First-principles data

Calculations on Ni_In in InSb with r2SCAN+rVV10 yield a minimum Ni–Sb interatomic distance in charge state 0 of 2.47 Å, a displacement of Ni from the lattice site in charge state 0 of 0.03 Å, a minimum Ni–Sb interatomic distance in charge state -1 of 2.49 Å and a displacement of Ni from the lattice site in charge state -1 of 0.02 Å.